[rSCAN] CsNaMnH₆ [F4̄3m, no. 216]: maximum spin magnetic moment on a single atom = 3.060 μ_B
[DFT-HSE06] Ni₄S [I4̄2m, no. 121], cell parameters taken from Pd₄S: maximum spin magnetic moment on a single atom = 0.692 μ_B
[HISS] PtV₂SnS₈ [P2/m, no. 10]: maximum spin magnetic moment on a single atom = 1.790 μ_B
[PBEsol+SOC] Tl₂MnSnTe₄ [I4̄2m, no. 121]: maximum spin magnetic moment on a single atom = 4.172 μ_B, magnitude of the largest atomic orbital magnetic moment = 0.037 μ_B
[HSEsol] Ba₄ZrSn₂RuO₁₂ [R3̄m, no. 166]: maximum spin magnetic moment on a single atom = 1.545 μ_B
[DFT-HSE06] CrGeO₃ [Pmma, no. 51], FM spin arrangement: maximum spin magnetic moment on a single atom = 3.292 μ_B
[PBEsol+SOC] RbLi2CrO4 [I-42m], spins ferromagnetic: maximum spin magnetic moment on a single atom = 0.891 μ_B, magnitude of the largest atomic orbital magnetic moment = 0.033 μ_B
[r2SCAN+D3(BJ)] BaVI4 [P2/m], spins up-up-down: maximum spin magnetic moment on a single atom = 2.566 μ_B, ΔE vs. the state converged from a ferromagnetic initial guess = -0.390 meV per V atom
[DFT-HSE06] RbFeF₆ [R3̄m, no. 166], UUD spin structure: maximum spin magnetic moment on a single atom = 2.758 μ_B, energy difference E − E(ferromagnetic start) = -0.364 meV per Fe atom
[DFT-PBEsol] Sr2CrNbO6 [Fm-3m], spins alternating (111) planes: maximum spin magnetic moment on a single atom = 2.518 μ_B, ΔE vs. ferromagnetic start = -83.57 meV per Cr atom
[DFT (LDA)] CoCrS₂Br₂, sheet, uniaxial ε = +1% along the shortest lattice translation: maximum spin magnetic moment on a single atom = 2.631 μ_B
[vdW-DF2] Mg2V3O8 [C2/m]: maximum spin magnetic moment on a single atom = 0.894 μ_B